DFT results

the reaction CHCCCH* → 2 CHC* on Rh(100) by rev-vdW-DF2 (remark: not checked against measurements) → ΔE_rxn (species adsorbed separately) -0.26 eV